DFT results

Task: estimate the PBE result for Al-site Pb (PbAl) (next to 6 Al and 6 Ti) in TiAl2 in I41/amd (1 in 16).
Answer: near-Fermi-level density of states (DOS, window half-width ≈ 0.4 eV) 0.490 states/eV per atom

Task: estimate the rev-vdW-DF2 result for CrPtSe4 in P-3m1.
Answer: near-Fermi-level density of states (DOS, window half-width ≈ 0.4 eV) 0.364 states/eV per atom, spin polarization around the Fermi energy 51.31 % and highest spin magnetic moment among all atomic sites 2.702 μB

Task: estimate the revPBE result for HfW2TiO8 in Cmmm.
Answer: near-Fermi-level density of states (DOS, window half-width ≈ 0.4 eV) 0.410 states/eV per atom

Q: What does PBE give for Al-site Sn (SnAl) (next to 10 Al and 2 Mo) in MoAl5 in C2/c (1 in 30)?
A: The near-Fermi-level density of states (DOS, window half-width ≈ 0.4 eV) is 0.292 states/eV per atom.

Task: estimate the PBEsol result for TaVSe8 in P422.
Answer: near-Fermi-level density of states (DOS, window half-width ≈ 0.4 eV) 0.305 states/eV per atom, spin polarization around the Fermi energy 5.13 % and highest spin magnetic moment among all atomic sites 0.344 μB

Task: estimate the r²SCAN result for MoRu7 in Cmm2.
Answer: near-Fermi-level density of states (DOS, window half-width ≈ 0.4 eV) 0.777 states/eV per atom

Task: estimate the PBE+D3(BJ) result for Se-site Sb (SbSe) (site 3 of 4) in WMoSe2Te2 in Pm (6.25% Sb).
Answer: near-Fermi-level density of states (DOS, window half-width ≈ 0.4 eV) 0.305 states/eV per atom

Task: estimate the r2SCAN+rVV10 result for a neutral missing W atom (VW) in NbWSSe3 in P3m1 (24-atom cell).
Answer: near-Fermi-level density of states (DOS, window half-width ≈ 0.4 eV) 0.654 states/eV per atom

Task: estimate the PBEsol result for a neutral missing O atom (VO) (next to 2 Ti) in Sr2TiNbO6 in P4/mmm (30-atom cell).
Answer: near-Fermi-level density of states (DOS, window half-width ≈ 0.4 eV) 0.315 states/eV per atom

Task: estimate the optB88-vdW result for Zn-site Cd (CdZn) in NiZnAl4 in I422 (1 in 4).
Answer: near-Fermi-level density of states (DOS, window half-width ≈ 0.4 eV) 0.375 states/eV per atom

Task: estimate the optB88-vdW result for TaNbW2Se8 in Pmm2.
Answer: near-Fermi-level density of states (DOS, window half-width ≈ 0.4 eV) 0.384 states/eV per atom

Task: estimate the PBE result for Pt2Ni2Si3Ge in I4mm (remark: doubtful: the average over energy may be far from the value at the Fermi level itself, and can even change the other way).
Answer: near-Fermi-level density of states (DOS, window half-width ≈ 0.4 eV) 0.250 states/eV per atom